Computed values

Ba-Ca-Mg compound BaCa6Mg2 [P4/mmm], V_{Ca}× center (site 3 of 3), 36-atom supercell | HSE06 | average DOS within approximately ±0.4 eV of the Fermi level: 0.939 states/eV per atom